Computed values

| formula | case | theory | remark | lowest single-hop barrier for proton transfer to another O, charge +1 [eV] |
|---|---|---|---|---|
| interstitial hydrogen in amorphous indium zinc oxide (In:Zn = 1:3) | mean over 11 sites with 3 Zn around the hydroxyl's O | HSE06 | a learned potential made the glass; not checked against measurements | 0.61 |